| formula | case | method | remark | valence-band maximum (VBM) of the upper half-slab on the absolute vacuum scale [eV] | lowest unoccupied eigenvalue of the upper half of the slab, aligned to the vacuum level [eV] |
|---|---|---|---|---|---|
| diamond(111), with one H on each top C atom, after adsorbing 2.3 H per nm² | 0.88 nm² cell | HSE06//r²SCAN+rVV10 | a rebuilt layer, which a real surface needn't reach; r2SCAN+rVV10 missed its lab check on level shifts | -4.19 | -0.72 |